Computed values

TaNbCu3Al3 [P4mm], Li(Cu) defect (next to 2 Al, 6 Cu, 2 Nb and 2 Ta), substituted fraction x = 1/12 / LDA / DOS near E_F (about ±0.4 eV): 0.574 states/eV per atom
Mg3RhPd2Ga3 [P-62m], neutral Rh-on-Ga antisite, 27-atom cell / MS0 / DOS near E_F (about ±0.4 eV): 0.428 states/eV per atom
ScHf2Pt2 [P4/mbm], neutral Pt vacancy, 30-atom cell / r²SCAN / DOS near E_F (about ±0.4 eV): 0.942 states/eV per atom
Zr4CoIrPt2Cu4Al4 [I-42m] / vdW-DF3-opt2 / DOS near E_F (about ±0.4 eV): 0.543 states/eV per atom
PdNiGe [P4/nmm], Sb(Pd) defect, substituted fraction x = 1/8 / LAK / DOS near E_F (about ±0.4 eV): 0.380 states/eV per atom
Ni3Au2CuSn6 [P-31m] / HSE / DOS near E_F (about ±0.4 eV): 0.334 states/eV per atom
Ta4Mo3 [I4/mmm], Zr substituting for Ta (14-fold site), 1 in 20 / N12 / DOS near E_F (about ±0.4 eV): 0.964 states/eV per atom
MgSc2ZrO [P2/m], F(O) defect, substituted fraction x = 1/6 / r2SCAN+SOC / DOS near E_F (about ±0.4 eV): 0.644 states/eV per atom
Ni2Sn [P63/mmc] / r2SCAN+rVV10 / DOS near E_F (about ±0.4 eV): 0.580 states/eV per atom
ZrPdIn5 [P4/mmm], Ni(Pd) defect, 25% Ni-doped / optB88-vdW / DOS near E_F (about ±0.4 eV): 0.506 states/eV per atom
Zr2Zn3Ga3 [Pmmm] / HISS / DOS near E_F (about ±0.4 eV): 0.208 states/eV per atom
Cu6InO8 [I4/mmm], P(O) defect, substituted fraction x = 1/16 / r²SCAN / DOS near E_F (about ±0.4 eV): 0.400 states/eV per atom
Sc3Ru3Ge2Si [P-62m] / HSE / DOS near E_F (about ±0.4 eV): 0.169 states/eV per atom
Ta3Au [P4/mmm] / r²SCAN / DOS near E_F (about ±0.4 eV): 0.850 states/eV per atom
Ta3MoN4 [P2/m], B substituting for N (next to 1 Mo and 5 Ta), 1 in 16 / GGA-PBEsol / DOS near E_F (about ±0.4 eV): 0.314 states/eV per atom
FeSi2 [P4/mmm], As(Si) defect, substituted fraction x = 1/16 / HSE (remark: doubtful: the cells may be in different spin or electronic states, so their differences needn't come from the stated change) / DOS near E_F (about ±0.4 eV): 0.108 states/eV per atom
Ti2Ir2Co2ZnGa [P-4m2], Hf(Ti) defect (site 2 of 2), substituted fraction x = 1/8 / N12 / DOS near E_F (about ±0.4 eV): 0.476 states/eV per atom / spin polarisation in the vicinity of the Fermi level: 36.87 % / total magnetic moment per cell: 4.043 μB / max. atomic spin moment m_s: 0.554 μB
PdAu2In [I-4m2], Zn(In) defect, substituted fraction x = 1/8 / HSE / DOS near E_F (about ±0.4 eV): 0.267 states/eV per atom
MgAu8Ga2 [P-1], neutral Ga interstitial, 33-atom cell / WC / DOS near E_F (about ±0.4 eV): 0.275 states/eV per atom
Ir3Rh3Pt [R-3] / r²SCAN / DOS near E_F (about ±0.4 eV): 1.137 states/eV per atom
Fe8Pt7Sb [C2/m], large pair separation / GGA-PBEsol / DOS near E_F (about ±0.4 eV): 0.769 states/eV per atom / spin polarisation in the vicinity of the Fermi level: -44.04 % / total magnetic moment per cell: 49.36 μB / max. atomic spin moment m_s: 2.895 μB / pair binding energy (negative = bound): 0.129 eV
fcc Zr, W(Zr) defect, substituted fraction x = 1/27 / rMS-RPBEl / DOS near E_F (about ±0.4 eV): 1.470 states/eV per atom
Sc4FeBi [C2/c] / r²SCAN / DOS near E_F (about ±0.4 eV): 0.807 states/eV per atom
Ba4AsSe2 [P21/m], neutral As vacancy, 28-atom cell / GGA-PBEsol / DOS near E_F (about ±0.4 eV): 0.702 states/eV per atom